{"compound": "AgGa₁₄Al", "space_group": "P4/mmm", "method": "DFT (r2SCAN)", "remark": "metallic, and in good metals electrons carry most of the heat", "bulk-to-shear modulus ratio": 9.30, "longitudinal wave speed cL [km s⁻¹]": 3.30, "S-wave velocity VS [km s⁻¹]": 1.01, "average sound velocity [km s⁻¹]": 1.15, "Debye temperature [K]": 132, "theoretical minimum κL [W/(m·K)]": 0.44}
{"compound": "MgNpCl6", "space_group": "R-3", "method": "r2SCAN+rVV10", "conduction-band effective mass parallel to the ab plane [m₀]": 19, "me* along c [m₀]": 7.4}
{"compound": "AgAu₆Ge", "space_group": "P4/mmm", "method": "DFT (r2SCAN)", "R(450 nm) [%]": 56, "R(550 nm) [%]": 62, "R(633 nm) [%]": 70, "R(650 nm) [%]": 71}
{"compound": "Sr₂BiH", "space_group": "P4/nmm", "method": "hybrid DFT (HSE06)", "calculated min. direct gap [eV]": 1.68, "bandgap calculated with spin–orbit coupling (SOC) [eV]": 0.79, "calculated minimum vertical band gap in the presence of SOC [eV]": 1.14}
{"compound": "YIrIn₅", "space_group": "P4/mmm", "method": "DFT (r2SCAN)", "unscreened Drude plasma energy [eV]": 4.77, "lowest of the three principal unscreened plasma energies [eV]": 4.12, "lowest plasmon frequency [eV]": 12.47, "solar absorptance of an opaque sample [%]": 40, "VLT (10 nm film) [%]": 20, "hyperbolic bandwidth [eV]": 0.00}
{"compound": "Sc₃AsN", "space_group": "Cmcm", "method": "DFT (r2SCAN)", "G [GPa]": 86.6, "Young's modulus E [GPa]": 209, "negative ratio of transverse to axial strain": 0.21, "crystallographic density Dx [g/cc]": 4.52, "bulk modulus [GPa]": 118, "A^U": 0.17}
{"compound": "YScPd₄Sn₂", "space_group": "R3̄m", "method": "DFT (r2SCAN)", "interband contribution to ε2 at 0.5 eV": 48, "interband contribution to ε2 at 0.75 eV": 30, "interband contribution to ε2 at 1 eV": 20, "interband contribution to ε2 at 1.25 eV": 26, "interband contribution to ε2 at 1.5 eV": 19, "interband contribution to ε2 at 2 eV": 11}
{"compound": "CsCl-type PuTe", "method": "r2SCAN+rVV10", "electronic DOS at the Fermi energy [per eV per atom]": 0.99}
{"compound": "Ba₂Ga₅Sn₃", "space_group": "P4̄m2", "method": "DFT (r2SCAN)", "R(450 nm) [%]": 62, "R(550 nm) [%]": 63, "R(633 nm) [%]": 62, "R(650 nm) [%]": 61}
{"compound": "Y₁₂Ni₅Ga", "space_group": "Immm", "method": "DFT (r2SCAN)", "interband contribution to ε2 at 3 eV": 12, "interband contribution to ε2 at 5 eV": 5.5}
{"compound": "W2O5", "space_group": "Cmmm", "method": "r2SCAN+U", "net magnetization [Bohr magnetons per atom]": 0.29}
{"compound": "Li5SiP3", "space_group": "Cc", "method": "DFT (r2SCAN)", "electric field gradient Vzz at Si [×10²¹ V/m²]": 8.04, "silicon electric field gradient (EFG) asymmetry parameter": 0.07}